Calculated properties

gaseous RuMe(CO)⁻, anion of: carbonyl(methyl)ruthenium by ωB97M-V//ωB97X-D3(BJ) (remark: a ground state's spin is unsure) -> ground-state spin multiplicity 3